| crystal | symmetry | case | functional | magnetization M [μ_B/atom] |
|---|---|---|---|---|
| VRhSb | F-43m | at 2.5 GPa | r2SCAN | 0.3 |
| Ni3PtO6 | R3 | +2% (0001) biaxial strain | r2SCAN | 0.0 |
| Co3RuY2 | R-3m | fixed Sc2RuCo3 cell | vdW-DF | 0.3 |
| PbMnAg2Te4 | I-42m | - | r2SCAN | 0.5 |